compound	space group	system	functional	remark	result
KRhO2	P6_3/mmc	-	PBEsol	-	hole effective mass (harmonic mean over directions) 6.078 mₑ; G_Hill 69.10 GPa; Young's modulus (Voigt–Reuss–Hill average) 175.4 GPa; elastic tensor component C11 261.6 GPa; elastic tensor component C12 89.35 GPa
Pb3S2Se	P-3m1	-	rMGGAC	doubtful	hole effective mass (harmonic mean over directions) 0.131 mₑ
LiCuGa2SeS3	P1	-	PBEsol	-	hole effective mass (harmonic mean over directions) 0.493 mₑ; G_Hill 27.70 GPa; Young's modulus (Voigt–Reuss–Hill average) 72.37 GPa; highest Γ-point phonon frequency of the simulation cell 409.1 cm-1; energy of mixing ΔE_mix (reference states: LiCuGa2Se4 and LiCuGa2S4, both in space group I-4) 3.267 meV/atom; ν (Hill average) 0.306
CsCdBiCl6	P312	-	PBEsol	doubtful	hole effective mass (harmonic mean over directions) 9.233 mₑ
Bi2TaNbO8	P2	-	PBEsol	-	hole effective mass (harmonic mean over directions) 0.883 mₑ; G_Hill 56.46 GPa; Young's modulus (Voigt–Reuss–Hill average) 148.0 GPa; highest Γ-point phonon frequency of the simulation cell 744.1 cm-1; energy of mixing ΔE_mix (reference states: BiNbO4 and BiTaO4, both in space group P2/c) 0.371 meV/atom; ν (Hill average) 0.311
AuSbS2	P-1	-	OFR2	-	hole effective mass (harmonic mean over directions) 0.447 mₑ
NaLi2LaP2	P-3m1	-	LDA (VWN)	-	hole effective mass (harmonic mean over directions) 0.476 mₑ
CsRb3TlBr5	P1	-	HSE12s	doubtful	hole effective mass (harmonic mean over directions) 1.329 mₑ
Zn2HfSnO6	P2_1/c	-	TASK	doubtful	hole effective mass (harmonic mean over directions) 1.709 mₑ
Cd4SSe2Te	Pmm2	-	optB86b-vdW	-	hole effective mass (harmonic mean over directions) 0.137 mₑ
CdGaAsS	R3m	-	PBEsol	-	hole effective mass (harmonic mean over directions) 0.095 mₑ; G_Hill 29.49 GPa; Young's modulus (Voigt–Reuss–Hill average) 76.83 GPa; elastic tensor component C11 108.7 GPa; elastic tensor component C12 42.39 GPa
Ca4P2ClI	R-3m	-	mBEEF	-	hole effective mass (harmonic mean over directions) 0.877 mₑ
Sr3NF3	Pm-3m	-	r2SCAN	-	hole effective mass (harmonic mean over directions) 0.571 mₑ
RbLiMg3O4	Cm	-	HISS	doubtful	hole effective mass (harmonic mean over directions) 1.912 mₑ
In2AlGaSbAs3	Cm	-	SCAN+rVV10	-	hole effective mass (harmonic mean over directions) 0.074 mₑ
Mo3S5Se	P3m1	-	rVV10	-	hole effective mass (harmonic mean over directions) 0.921 mₑ; G_Hill 35.32 GPa; Young's modulus (Voigt–Reuss–Hill average) 87.65 GPa; elastic tensor component C11 199.5 GPa; elastic tensor component C12 53.29 GPa
Sr2MnWO6	I4/m	-	r2SCAN	not the ground state; doubtful	hole effective mass (harmonic mean over directions) 0.795 mₑ
ZrTi3F8	R3m	-	r2SCAN+D3(BJ)	-	hole effective mass (harmonic mean over directions) 1.485 mₑ; highest Γ-point phonon frequency of the simulation cell 548.9 cm-1; energy of mixing ΔE_mix (reference states: TiF2 and ZrF2, both in space group R3m) 14.50 meV/atom
Al3AsSb2	P3m1	-	LDA	-	hole effective mass (harmonic mean over directions) 0.175 mₑ
ScInS2	P6_3/mmc	-	TM	-	hole effective mass (harmonic mean over directions) 0.281 mₑ; relative energy vs. the R3m polymorph -13.97 meV/atom
Cs2ZrBr5I	I4mm	-	LDA	-	hole effective mass (harmonic mean over directions) 0.898 mₑ
K2Ba2BiSb	P-4m2	1 + 1 superlattice	PBEsol	doubtful	hole effective mass (harmonic mean over directions) 1.092 mₑ
SnHfF6	Fm-3m	-	r2SCAN	-	hole effective mass (harmonic mean over directions) 0.732 mₑ
CsNa2Au3Br6	C2/m	-	MS-B86bl	doubtful	hole effective mass (harmonic mean over directions) 2.530 mₑ
KICl	Cm	-	AM05	doubtful	hole effective mass (harmonic mean over directions) 1.394 mₑ
Sr3GaPO3	P63/mmc	-	r2SCAN	doubtful	hole effective mass (harmonic mean over directions) 1.094 mₑ
Ba2HfOS3	Immm	-	optB88-vdW	-	hole effective mass (harmonic mean over directions) 0.605 mₑ
MgCd2ZnTe4	R3m	-	TASK	-	hole effective mass (harmonic mean over directions) 0.359 mₑ
Sr3Ca2Bi2O2	P-4m2	-	mBEEF	-	hole effective mass (harmonic mean over directions) 0.222 mₑ
ZrSeS4	P2/m	-	r2SCAN	-	hole effective mass (harmonic mean over directions) 0.223 mₑ
NaRbO2	Imm2	-	r2SCAN	doubtful	hole effective mass (harmonic mean over directions) 7.055 mₑ
CaB2S4	Cccm	-	HISS+SOC	doubtful	hole effective mass (harmonic mean over directions) 0.597 mₑ